Computed values

| compound | symmetry | system | method | result |
|---|---|---|---|---|
| ordered Mo₀.₇₅W₀.₂₅S₂ | Imm2 | +2% biaxial strain in the (010) plane | r²SCAN+D3(BJ) | longest S–neighbour distance in the first coordination sphere 2.426 Å; strain component in the direction normal to (010) -0.725 % |
| HgCdSnSe₂S₂ | C2 | - | DFT (PBE) | hole effective mass mh* harmonically averaged over directions 0.292 m_0 |